DFT results

GAM predicts that Ce4TeSe3Cl4 (I4mm) (remark: doubtful: it includes the strain energy of another functional's geometry) has an enthalpy of mixing ΔH_mix from the P4/nmm end members CeTeCl and CeSeCl of 11.42 meV atom⁻¹.